Calculated properties

## cluster of 6 Ta atoms on Ru(0001), lowest-energy structure found, unreacted with the surface
PBEsol results
remark: the same calculation in r2SCAN+rVV10 missed its lab check; a larger cell may hold a lower, longer shape
island binding energy per atom with respect to well-separated adatoms (> 0 if bound): -0.09 eV
single-atom removal energy, referenced to an isolated adatom on the surface: -0.11 eV
energy per atom above the bulk-metal reference: 0.40 eV
average energy per atom needed to remove all atoms of the cluster from the surface to vacuum as free atoms: 8.53 eV
energy required to break up into separate 4- and 2-atom clusters on the surface: 0.05 eV
energy required to break up into separate 3- and 3-atom clusters on the surface: -0.09 eV

## amorphous SiO2 with 4.1 OH per nm², reaction O-[C4H12NSi]* + Mo(NtBu)2(NMe2)2 → O-Mo(NtBu)2(NMe2)* + [C4H12NSi]NMe2 (Mo(NtBu)2(NMe2)2 = bis(tert-butylimido)bis(dimethylamido)molybdenum) at a full inhibitor layer of bis(dimethylamino)dimethylsilane (bound by SiMe2(NMe2)2 + H* → SiC4H12N* + C2H7N; 2.1 per nm²), 1.45 nm² cell
ωB97M-V//r2SCAN+rVV10 results
remark: not checked against measurements; from a constrained structure, not a true saddle; one patch of a glass that a learned potential made; the slab has a lower form
transition-state energy relative to the separated reactants: 0.87 eV
barrier height measured from the adsorbed state: 1.77 eV

## InCl2 + NSi2H6 dissociation channel of the isolated InCl2(NSi2H6) molecule
CCSD(T)//ωB97X-D3(BJ) results
remark: not checked against measurements
dissociation energy at 0 K: 3.36 eV

## Al0.83Sc0.17N (wurtzite), Lu content 8.33% of cation sites, fully relaxed, single Al36Sc8Lu4N48 SQS
r²SCAN results
remark: not checked against measurements
lattice parameter a: 3.239 angstrom
c: 5.034 angstrom

## zinc-blende GaAs [F-43m], Ga on As's site, charge -1, spin 1/2, about C3v symmetry, nucleus: As with 4 Ga at 2.45 to 2.46 Å, 4.1 Å from the atom with the most spin, mean of 3 alike
HSE06 results
remark: the isotropic part lacks core polarization; in a test radical the isotropic part was over 25% off the all-electron value
Fermi contact hyperfine constant of ⁷⁵As: 37.3 MHz
⁷⁵As anisotropic HFCC (A∥ − A_iso)/2: 16.7 MHz

## zinc-blende Si0.5Ge0.5 [F-43m, #216], H interstitial (H(i)), atomically ordered alloy, global-minimum geometry for each charge state q
HSE06 results
remark: not checked against measurements
formation enthalpy change ΔHf of the defect (q = -1, EF = E_VBM) at -1.5% hydrostatic volumetric strain: 10 meV
formation enthalpy change ΔHf of the defect (q = -1, EF = E_VBM) at +1.5% hydrostatic volumetric strain: -13 meV
E_f(ε) − E_f(0) for charge state q = -1 with EF at the VBM, biaxial strain ε = -2% in the (001) plane, most favorable orientation: -88 meV
E_f(ε) − E_f(0) for charge state q = -1 with EF at the VBM, biaxial strain ε = +2% in the (001) plane, most favorable orientation: -203 meV
change in defect formation energy at -1% strain under uniaxial stress along [110] for charge state -1, most favorable orientation, Fermi level at the VBM: -75 meV
change in defect formation energy at +1% strain under uniaxial stress along [110] for charge state -1, most favorable orientation, Fermi level at the VBM: -54 meV

## 4H-SiC [P63mc, #186], vacancy-vacancy pair (v(Si)–v(Si)), Si_k–Si_k site pair, M(q = 0) = 2 μ_B, M(q = -1) = 3 μ_B
r²SCAN results
remark: the same atoms are lower as another defect; the spin is unsure; may be a broken-symmetry spin state; such values missed their lab check
structural relaxation energy of the q = 0 state from the atomic positions of the q = -1 state: 0.34 eV
Huang–Rhys factor in charge state 0, starting from the geometry of charge state -1: 5.0
effective mode energy in charge state 0, one-dimensional 0/-1 configuration coordinate: 59 meV
structural relaxation energy of the q = -1 state from the atomic positions of the q = 0 state: 0.30 eV
Huang–Rhys factor in charge state -1, starting from the geometry of charge state 0: 4.5
effective mode energy in charge state -1, one-dimensional 0/-1 configuration coordinate: 56 meV

## reaction Mo((CH3)3CN)(NH)* → Mo((CH3)3CN)N* + H* on Mo/N-terminated β-Mo2N(001)
optB88-vdW//rev-vdW-DF2 results
remark: this method puts whole depositions too far uphill; the program warned about an electronic state
reaction energy for separately adsorbed reactants and products: 0.51 eV

## monoclinic InGaZnO4 [P2/m, #10], vacancy-W pair (v(Ga)–W(In)), Ga and Zn ordered in rows, charge +1, spin 1/2, on the In site with 6 O at a mean 2.19 Å, about C1 symmetry, nucleus: Zn with 4 O at 1.95 to 2.00 Å, 1.96 Å from the atom with the most spin
HSE06 results
remark: not fully relaxed; the isotropic part lacks core polarization
isotropic hyperfine coupling constant of ⁶⁷Zn: -18.4 MHz
⁶⁷Zn anisotropic hyperfine constant b (A∥ = a + 2b): -2.01 MHz

## the reaction HCN* → CH* + N* on Si-terminated tetragonal MoSi2(112)
RPBE//rev-vdW-DF2 results
remark: the surface itself rearranges
ETS − EIS, with the adsorbed reactant as initial state: 1.06 eV
transition-state level on the energy profile, with the gas-phase reactant as zero: 0.17 eV

## N on O's site in amorphous Ga-Zn oxide (Ga:Zn = 1:5), mean over 4 sites with 1 Ga + 3 Zn around the replaced O
HSE06 results
remark: a learned potential made the glass; not checked against measurements, and a related check on crystals missed; the RPA puts such levels lower in energy
(-1/+1) charge transition level below the CBM: 1.19 eV

## cleavage of iodine from surface-bound MoO2I2, with MoO2I and I both staying adsorbed, on Mo3Si(110) terminated by silicon
rev-vdW-DF2 results
remark: this method missed its lab check; it probably has a faster way to split
ETS − EIS, with the adsorbed reactant as initial state: 0.55 eV
transition-state level on the energy profile, with the gas-phase reactant as zero: -3.38 eV